Calculated properties

Q: What does r2SCAN give for BaLaCuS3(0 1 0) surface (P21/m) (8.1 Å film)?
A: The VBM depth below vacuum is 4.27 eV.

Task: estimate the PBEsol result for Hf15B3C2N10 (Cm) (far pair).
Answer: DOS within ~0.4 eV of EF 0.226 states/eV per atom and pair binding energy (negative = bound) 0.004 eV

Task: estimate the r2SCAN result for Y2Fe2CSi2 (C2/m).
Answer: Debye characteristic temperature from elastic data 528.0 K

Task: estimate the MACE-MPA-0 (machine-learned potential) result for FeCo3B2 (Fmm2).
Answer: formation energy from the elements -0.28 eV/atom